{"compound": "non-crystalline SiO2 with 4.1 surface OH groups per square nanometer", "system": "reaction [C2H2N3]* + Mo(CO)6 → [C2H2N3]Mo(CO)5* + CO at a full inhibitor layer of 1,2,4-triazole (bound by triazole + OH* → C2H2N3* + H2O; 3.4 per nm²), in-plane cell area 1.45 nm², pressure of the gas 10 Pa", "method": "transition-state theory on optB88-vdW//r²SCAN+rVV10", "remark": "not checked against measurements; an unconfirmed saddle; one patch of a glass that a learned potential made; the slab has a lower form; with estimated vibrations", "Arrhenius activation energy of the reaction from the adsorbed state at 250 °C [eV]": 1.38, "log k (base 10, k in s⁻¹) for the surface reaction from the adsorbed state at 250 °C": -0.3, "log10(k_rev/s⁻¹) at 250 °C": 4.6, "lg of the reactive collision probability at the surface at 250 °C": -10.6}